| Compound | Space group | Method | Result |
|---|---|---|---|
| CeCuGeH | P-3m1, #164 | HSE06 | largest atomic moment 1.01 μB; magnetisation 0.02 T |
| NaInS$_2$ | Pna2$_1$, #33 | r2SCAN | density 3.12 g/cm³; energy above competing phases 38 meV/atom; cohesive energy 3.41 eV/atom |